DFT results

At the rev-vdW-DF2 level, the reaction Ru(CH2CHCH2)2(cod)* → Ru(cyclo[CCH2CH2CHCHCH2CH2CH])(CH2CHCH2)2* + H* on Ru(0001) precovered with 10.1 H per nm² (1.59 nm² cell, cod: 1,5-cyclooctadiene) (remark: this method missed its lab check on clean surfaces' barriers; the search may have missed a lower arrangement of the layer) shows an activation barrier from the adsorbed reactant of 1.19 eV and an energy of the transition state less that on the clean surface, both relative to the gas of 0.70 eV. According to HSE06, Rh substituting for Ti in tetragonal strontium titanate in I4/mcm (charge 0, spin 1/2, about C1 symmetry, nucleus: Sr with 12 O at 2.64 to 2.88 Å, 3.36 Å from the atom with the most spin) (remark: some of the distortion may be the host's own) has a quadrupole coupling eQVzz/h of ⁸⁷Sr of -5.33 MHz, a field-gradient asymmetry η of 0.88 and a net spin on the atom (in its Voronoi cell) of 0.000 electrons. At the HSE06 ΔSCF on r2SCAN geometries level, an O atom (neighbours Ga at 1.84 Å (which has 4 O), Zn at 1.98 Å (4 O), Zn at 2.01 Å (3 O); 2.67 Å from the defect) at an O vacancy holding two H (charge 0; as two H on metals; the missing O was bonded to 1 Ga and 2 Zn; nearest metals Ga at 1.8 Å, Zn at 2.0 Å, Zn at 2.1 Å, Zn at 2.8 Å and Zn at 3.7 Å) in amorphous Ga-Zn mixed oxide with a molar Ga-to-Zn ratio of 1:1 (remark: not checked against measurements; a learned potential made the glass) shows a core-level O 1s binding-energy shift (relative to its element's mean in the defect-free film) of -0.20 eV. According to r2SCAN+rVV10, the reaction NH3(g) + H* → NH2* + H2(g) (exchange with a surface group; the two bonds swap partners) at a surface Si atom on H-covered 3C-SiC(001)-2×1 (1.52 nm² cell) (remark: not checked against measurements) has an activation barrier (from the adsorbed state) of 1.54 eV, a transition-state energy (relative to the separated reactants) of 1.31 eV, a reverse barrier (from the adsorbed products) of 1.69 eV and an overall barrier (largest rise from any state to a later one, desorption included) of 1.54 eV.